* a 6-atom Ir cluster on α-cristobalite SiO2(101) with 4.9 NH2 per nm², lowest form found, unreacted with the surface: DFT-PBEsol (remark: the same calculation in r2SCAN+rVV10 missed its lab check; may include a change of the surface itself; includes a change of depth between the clusters; rests on an intact structure that is metastable against reacting with the surface; the program warned about an electronic state; the surface is metastable, as it has a lower form) E_4 + E_2 − E<sub>N</sub> (adsorbed clusters, N the total number of atoms) 3.47 eV